Simulation summary

| Compound | Symmetry | Theory | Result |
|---|---|---|---|
| tetragonal LaInSb | P4/nmm | r2SCAN+rVV10 | ΔH_f -0.92 eV/atom |
| cubic RbSbO3 | Pn-3 | r2SCAN+rVV10 | volume 15.3 Å³/atom |
| K7AsS2 | Imma | HSE06+D3 | calculated band gap 0.99 eV |
| rhombohedral Sc5Hf5C2N8 | R-3m | r²SCAN | bulk modulus B 237 GPa |